## a shorted capacitor of wurtzite Al0.67Sc0.33N (0001) between Mo(110) electrodes, 8 cation planes thick, ordered alloy with zigzag chains of the rarer cation, bcc Mo strained to fit the film, single domain, with Ga in place of all the outermost cations at its top interface, polarized away from the top interface
r2SCAN+rVV10 results
remark: the same calculation in HSE06 missed its lab check; an interface reacted
electron SBH at the interface on the tail side of the polarization vector: 0.65 eV
electron injection barrier at the electrode to which the polarization points: 1.49 eV
Φp (P pointing away from the interface): 2.80 eV
hole SBH at the interface on the head side of the polarization vector: 1.96 eV

## α-cristobalite SiO2(101) with 4.9 single silanols per nm², reaction O-Mn(C5H5)* + HCOOH → O-Mn(O2CH)* + CpH (co-reactant's ligand exchange; following O-H* + MnCp2 → O-Mn(C5H5)* + CpH; the grafted Mn is bonded to one O and one OH of the surface), 1.63 nm² cell
RPBE//r2SCAN+rVV10 results
remark: r2SCAN+rVV10 missed its lab check on barriers; the reference surface isn't in its lowest form; the reference surface relaxed to a lower form; the surface rearranged as it relaxed
barrier height referenced to the adsorbed state: 0.19 eV
apparent barrier referenced to separated reactants: -0.04 eV
backward barrier from the adsorbed products: 0.52 eV
overall energy barrier including desorption (largest rise from any state to a later one): 0.19 eV

## amorphous phase of In-Ga-Zn-O with 1:4:1 cation stoichiometry, O atom (bonded to 1 In and 2 Ga; 2.96 Å from the defect) at an O vacancy holding two H (charge +2; as one H on metal and a hydroxyl; the missing O was bonded to 3 Ga; nearest metals Ga at 1.5 Å, Zn at 2.9 Å, Ga at 3.0 Å, Ga at 3.0 Å and Ga at 3.0 Å)
r2SCAN results
remark: not checked against measurements; a learned potential made the glass; includes a lasting rearrangement of the glass; without the cell's charged background, about 0.2 eV higher per unit of positive charge; with the core hole its sign may differ
initial-state ΔBE(O 1s) vs. the O mean in the defect-free film: 0.19 eV
initial-state O 1s core-level binding energy shift relative to the same atom in the defect-free structure: 0.25 eV

## amorphous phase of In-Ga-Zn-O with 3:1:2 cation stoichiometry, O atom (bonded to 2 In and 2 Zn; 2.72 Å from the defect) at an O vacancy holding one H (charge -1; as H on metal; the missing O was bonded to 3 In and 1 Ga; nearest metals In at 2.0 Å, Ga at 2.1 Å, In at 2.2 Å, In at 2.2 Å and Zn at 3.3 Å)
r2SCAN results
remark: not checked against measurements; a learned potential made the glass; it may ionize in a larger cell; metals trap two of the electrons, and in HSE06 such forms are almost never as stable as charge +1; without the cell's charged background, about 0.2 eV higher per unit of positive charge; with the core hole its sign may differ
initial-state ΔBE(O 1s) vs. the O mean in the defect-free film: -0.01 eV
initial-state O 1s core-level binding energy shift relative to the same atom in the defect-free structure: -0.34 eV

## β-Ga₂O₃, Ga-site Ca adjacent to O-site Cl, ground-state configuration in each charge state
DD-r2SCAN results
remark: its two charges lie on unlike sites or axes; not checked against measurements
(+/2+) CTL above the VBM: 1.03 eV
pressure coefficient of ε(+2/+1) − EV: 21 meV/GPa
pressure derivative of the (+2/+1) level depth below the conduction-band minimum: 23 meV/GPa

## SiC (space group No. 186), primary knock-on silicon atom, 4H, [1 -0.61 -0.39 0.7] PKA from one of the symmetry-inequivalent sites, CN = 4 (C), 192-atom box, 0 K, E_PKA = 81 eV, 33° off a NN direction, impact parameter b = 0.7 Å for Si at 3.0 Å downrange, single run
r2SCAN molecular dynamics results
primary knock-on atom (PKA) kinetic energy Ek at a simulation time of 415.01 fs: 0.02 eV

## amorphous ternary oxide containing indium and zinc in a mole ratio of 1 to 3, O atom (neighbours Zn at 1.89 Å (which has 3 O), Zn at 1.95 Å (4 O), Zn at 1.97 Å (5 O), In at 2.14 Å (5 O); 2.17 Å from the defect) at an O vacancy (charge 0; the missing O was bonded to 1 In and 3 Zn; nearest metals In at 1.7 Å, Zn at 1.8 Å, Zn at 2.1 Å, Zn at 2.5 Å and In at 3.3 Å), broadening = 1 eV, energy calibrated to expt. ZnO peak
LAK with a full core hole on r2SCAN geometries results
remark: not checked against measurements; a learned potential made the glass; it may ionize in a larger cell
oxygen K-edge photoabsorption cross section at peak 1 of 3: 0.76 Mb
peak absorption cross section at the oxygen K edge (2nd peak out of 3): 0.60 Mb
peak absorption cross section σ_peak at the oxygen K edge (3rd peak out of 3): 0.67 Mb

## amorphous ternary oxide containing gallium and zinc in a mole ratio of 1 to 2, Ga atom (with a share of the trapped electrons; neighbours O at 1.86, 1.92 and 1.96 Å; nearest metal Ga at 2.48 Å; 1.73 Å from the defect) at an O vacancy (charge 0; the missing O was bonded to 3 Ga; nearest metals Ga at 1.4 Å, Ga at 1.7 Å, Ga at 2.4 Å, Zn at 3.4 Å and Zn at 3.7 Å)
r2SCAN results
remark: not checked against measurements; a learned potential made the glass; includes a lasting rearrangement of the glass; with the core hole its sign may differ
initial-state ΔBE(Ga 1s) vs. the Ga mean in the defect-free film: 0.29 eV
initial-state Ga 1s core-level binding energy shift relative to the same atom in the defect-free structure: 0.06 eV

## glassy HfAl₂O₅, one H2 molecule, most favorable site in one cell, center to nearest glass atom 2.29 Å before insertion, shortest contact after insertion 2.01 Å for H–O
PBE0-D3(BJ) on r2SCAN+rVV10 geometries results
remark: not checked against measurements; a learned potential made the glass; for the intact gas, which may also react with the glass
insertion energy (from the gas phase, negative when bound): 0.26 eV

## polar Pca2₁ phase of Hf₀.₅Zr₀.₅O₂ with 3.12 cat.% Al and 3.12 cat.% P, at zero stress, one Hf₁₅Zr₁₅AlPO₆₄ SQS realization, spatially uniform switching, roles of polar and spacer layers exchanged
r2SCAN+rVV10 results
average anion displacement relative to the cations: 0.466 Å
effective charge of an anion over its travel: -1.98 e

## the reaction Hf(CH3O)(MeCp)* → Hf(CH3O)* + (MeCp)* on Si-terminated HfSi(210) (axes b < c < a)
rev-vdW-DF2 results
remark: DFT didn't follow the whole path
length of the breaking Hf-C bond in the transition state: 2.45 Å
imaginary frequency of the transition state (magnitude, rigid slab): 37 cm^-1
net Bader charge of the adsorbate at the transition state: -0.22 e
change in forward activation energy on including zero-point energy: -0.07 eV

## B in place of one Ta atom 0.6 Å below the N-terminated ε-TaN(10-11) surface, B relaxes off the site
rev-vdW-DF2 results
nearest B–Ta separation: 2.31 Å

## theta-Al₂O₃, vacant O site adjacent to a vacant O site, charge -1, spin 1/2, on the O site with 3 Al at a mean 1.83 Å and the O site with 3 Al at a mean 1.79 Å, about C1 symmetry, nucleus: Al with 3 O at 1.81 to 1.91 Å, 2.93 Å from the atom with the most spin
r2SCAN on HSE06 geometries results
²⁷Al quadrupolar coupling constant: -11.4 MHz
Voronoi spin population of the atom: 0.161 electrons

## rock salt ZrN (space group No. 225), Zr-site Pt
r2SCAN results
remark: not checked against measurements
lowest (most negative or least positive) strain derivative of the formation energy among defect orientations, (001) biaxial tension: -155 meV/%
biaxial strain coefficient of the defect formation energy ((001) plane, tensile positive), highest value over all orientations: -115 meV/%
minimum ∂E_form/∂ε over orientations, uniaxial tension along [100] with lateral relaxation: -64 meV/%
strain derivative of the defect formation energy for uniaxial stress along [100] (tensile strain positive), maximum over defect orientations: -31 meV/%

## TaP (space group No. 109), suspended (001)-oriented film, 0.57 nm in thickness,, thickness: 4 atomic layers, termination: asymmetric (Ta on top), top-side adsorbate: ordered O at 9 atoms/nm², temperature: 300 K, transport axis: in-plane <100> with the higher conductance
RPBE on rescaled r2SCAN geometries results
remark: not checked against measurements
ballistic conductance per unit width at E − EF = -0.2 eV: 3.17 G₀/nm
ballistic conductance per unit width at E − EF = -0.1 eV: 3.71 G₀/nm
ballistic conductance per unit width at E − EF = +0.1 eV: 4.19 G₀/nm
ballistic conductance per unit width at E − EF = +0.2 eV: 4.19 G₀/nm

## In₂O₃ (cubic, Ia-3) with a substitutional Mn content of 9.5×10²⁰/cm³ (3.12% of In lattice sites), neutral impurity under periodic boundary conditions, site surrounded by 6 O, site-symmetry group 2, cell held at the undoped r2SCAN lattice, without spin-orbit coupling
LAK on r2SCAN geometries results
remark: not checked against measurements; another form is close in energy, and other methods may prefer it; other states lie between the host-like edges
calculated doping-induced change in the separation of the host-like conduction and valence band edges: 0.059 eV

## otherwise bare Si(001)-(2×1), reaction SiH2Cl* → SiH2* + Cl* (decomposition of an adsorbed fragment; the group's Cl moves to a surface Si atom that is three or more bonds from its site, and its Si atom bonds to a surface Si atom that is two bonds from its site) at the two atoms of one dimer (Si-SiH2Cl and Ge-Cl), lateral cell area of 2.36 nm²
RPBE//r2SCAN+rVV10 results
remark: r2SCAN+rVV10 missed its lab check on barriers; a state with two lone dangling bonds may have a lower, spin-polarized form; the reference surface relaxed to a lower form
activation energy Ea: 0.72 eV
reverse activation energy: 0.93 eV

## an O vacancy with added F near the interface of Al2O3 on Al0.25Ga0.75N(0001), 1.1 Å into the amorphous Al2O3 from interface 2, the N face, (000-1), of Al0.25Ga0.75N against Al2O3
HISS results
remark: one site in one model; the defect moves or rebonds away from this site; not checked against measurements
E_bind of F (isolated-atom reference, positive = stable against loss of the atom), same charge +1 with and without the atom: 7.36 eV
BE w.r.t. free F atom (positive = bound, midgap EF in Al₀.₂₅Ga₀.₇₅N): 7.00 eV
F binding energy relative to the gas-phase atom (positive when bound, electron chemical potential at the Al₀.₂₅Ga₀.₇₅N CBM): 4.60 eV

## amorphous In-Ga-Zn oxide (In:Ga:Zn = 1:3:2), O atom (bonded to 2 Ga and 1 Zn; 2.76 Å from the defect) (the higher in coupling of 2 such) at an O vacancy (charge 0; the missing O was bonded to 1 In and 2 Ga; nearest metals Ga at 1.6 Å, Ga at 1.8 Å, In at 2.5 Å, Ga at 3.0 Å and Zn at 3.2 Å)
HSE06 on r2SCAN geometries results
remark: such values missed their lab check; a learned potential made the glass
C_Q (e²qQ/h) of ¹⁷O: 5.78 MHz

## bare C54-TiSi2(001), I atom (bonded to Ti of the surface; one of 4 alike) of reacted SiI4 (split into Si (on Si and Ti) and 4 × I (on Ti)), coverage 0.64 per nm²
RPBE ΔSCF on r2SCAN+rVV10 geometries results
remark: not checked against measurements; the thin slab distorts; the surface is metastable, as it has a lower form; other products may be lower
BE(I 3d5/2) + Φ(adsorbate-free surface) − BE(I 3d5/2, I bonded to Si in SiI₄ gas): -3.93 eV

## amorphous ternary oxide containing indium and gallium in a mole ratio of 1 to 2, O atom (bonded to 3 Ga at 1.86 to 1.96 Å), pristine structure from quench run 8
r2SCAN with semicore states results
remark: such values missed their lab check; a learned potential made the glass
C_Q (e²qQ/h) of ¹⁷O: 4.01 MHz

## Pt(111) surface reaction AlH₂(N(CH₃)₃) → AlH₂ + N(CH₃)₃ (all species adsorbed)
optB88-vdW//rev-vdW-DF2 results
remark: this method puts whole depositions too far uphill; a pose with a barely broken bond is lower; a bond is so stretched that an adsorbate may be little more than its pieces
reaction energy at infinite separation of the adsorbed species: -2.87 eV

## clean Cu(111), reaction SiCl4 → SiCl3* + Cl* (dissociative adsorption), lateral cell area of 0.88 nm²
transition-state theory on RPBE//r2SCAN+rVV10 results
remark: r2SCAN+rVV10 missed its lab check on barriers
log₁₀ of the rate of crossing the barrier from the gas, per free site, in s⁻¹, at p = 1 Torr and T = 100 °C: -21.6
log₁₀ of the rate of crossing the barrier from the gas, per free site, in s⁻¹, at p = 1 Torr and T = 200 °C: -16.5
log₁₀ of the rate of crossing the barrier from the gas, per free site, in s⁻¹, at p = 1 Torr and T = 300 °C: -13.2
log₁₀ of the rate of crossing the barrier from the gas, per free site, in s⁻¹, at p = 1 Torr and T = 400 °C: -10.8

## a single Zr adatom at a close-packed step of V(110)
transition-state theory on r2SCAN+rVV10 with PBEsol's prefactor results
remark: this method missed its lab check on barriers; the search for paths was incomplete; the program warned about an electronic state
hop-over (roll-over) step-descent rate per path at 25 °C: 3.5e-18 s⁻¹
hop-over (roll-over) step-descent rate per path at 100 °C: 3.3e-12 s⁻¹
hop-over (roll-over) step-descent rate per path at 250 °C: 2.2e-05 s⁻¹
hop-over (roll-over) step-descent rate per path at 400 °C: 0.13 s⁻¹

## hexagonal La₂O₃ (space group No. 164), O-site F adjacent to La-site Zr, charge -1, spin 1/2, on the O site with 6 La at a mean 2.73 Å, about C1 symmetry, nucleus: Zr with 5 O at 2.05 to 2.20 Å, part of the defect, 4.22 Å from the atom with the most spin
r2SCAN on HSE06 geometries results
remark: the cell is far too small for this state; the isotropic part lacks core polarization; in a test radical the isotropic part was over 25% off the all-electron value
⁹¹Zr anisotropic hyperfine coupling constant b (A∥ = a + 2b): -1.26 MHz

## AlN, Al-site Sr, total magnetic moment 3 μB for q = +2 and 2 μB for q = +1, metastable configuration at q = +1
DD-r2SCAN results
remark: the spin is unsure
ΔQ in the one-dimensional configuration coordinate diagram (+2/+1): 1.90 amu^½ Å
maximum atomic displacement between charge states +2 and +1: 0.16 Å

## HfZrO4 (space group Pc), F on O's site next to La on Zr's site, an ordered alloy, in its lowest form at each charge
DD-r2SCAN results
remark: not checked against measurements
Ω_rel at q = 0: 13.1 Å3
dE_f/dε for biaxial strain in the (001) plane, tension positive, q = 0: -252 meV/%
strain derivative of the defect formation energy under uniaxial tension along [100], charge state 0: -73 meV/%

## GaN, Ga-site Mn adjacent to a H interstitial defect, total spin moment of 3 μB in the +2 charge state and 4 μB in the +1 charge state
DD-r2SCAN results
remark: the pair isn't bound at some charges
ΔQ in the one-dimensional configuration coordinate diagram (+2/+1): 1.81 amu^½ Å
maximum atomic displacement between charge states +2 and +1: 0.14 Å

## WN (space group Pm-3m), Ar trapped at a vacancy of N
RPBE on rescaled r2SCAN geometries results
remark: not checked against measurements; the lowest interstitial has a host atom off its site, which may take a high barrier to reach; in the undisturbed crystal it would dissolve less, bind to vacancies much more strongly and perhaps move faster; the small cell strains the interstitial, raising its energy
log10 of the vacancy-to-host-atom ratio at which half of the argon is trapped at 100 °C: -47.4
log10 of the vacancy-to-host-atom ratio at which half of the argon is trapped at 400 °C: -26.0
log10 of the vacancy-to-host-atom ratio at which half of the argon is trapped at 800 °C: -16.1

## Ca-doped polar orthorhombic Hf₀.₇₅Zr₀.₂₅O₂ (Pca2₁) with Ca on 6.25% of cation sites and charge-compensating vacancies on 3.12% of O sites, cell and ions relaxed to zero stress, single Hf₂₃Zr₇Ca₂O₆₂ SQS cell
HSE06 results
average low-frequency dielectric constant at constant strain: 21.4
clamped static relative permittivity along a (long axis): 19.1
static relative permittivity εr along the b axis at constant strain: 22.0
clamped static relative permittivity along the polar axis c: 23.2

## TS3 for Si–N cleavage in Si(NH₂)(OH)₂-NHSiH₃ (Si3N4 cluster model) by H₂F₃⁻ in water, 3 further explicit waters, etchant at 1 mol/L, associative path; at this point: Si-N breaks
B3LYP-D4/C-PCM results
length of the Si–N bond to the leaving group: 2.814 Å
unsigned wavenumber of the imaginary mode: 46 cm^-1

## substrate-free ZrO₂ film 6 cation layers thick, cut parallel to the (001) plane of the antipolar Pbca crystal, Miller indices referred to the 10.1 × 5.3 × 5.1 Å cell, unpassivated, 1 Ti_Zr per 53 Å² surface cell, dopants in the outermost cation layer
one-shot HSE06 on r2SCAN+rVV10 orbitals and geometries results
remark: the same calculation in r2SCAN+rVV10 missed its lab check
ΔE_seg(Ti) referenced to the slab centre (favourable if < 0): -1.035 eV per Ti